Computed values

| Compound | Symmetry | Case | Method | avg. 1NN radial relaxation around the defect (+ outward, − inward) [angstrom] | Maximum change in position of a host atom [angstrom] |
|---|---|---|---|---|---|
| SrCaTi2N4 | P4mm | neutral Ti vacancy (site 1 of 2), 32-atom cell | r²SCAN | 0.148 | 0.232 |
| NbPtB | Cmcm | neutral Nb vacancy, 30-atom cell | r²SCAN | -0.032 | 0.247 |